| crystal | theory | remark | shortest distance to an Te atom at the most stable adsorption site [Å] | adatom height at the lowest-energy site, relative to the outermost atom of the clean surface [Å] | QTAIM (Bader) charge at the minimum-energy site [e] | magnitude of the adatom's Hirshfeld magnetic moment (spin only) at the lowest-energy site [Bohr magnetons] |
|---|---|---|---|---|---|---|
| single Re adatom on monolayer MoTe2 | r2SCAN+rVV10 | the adatom is metastable, as it's lower once it enters or rearranges the surface | 2.51 | 1.09 | 0.02 | 2.03 |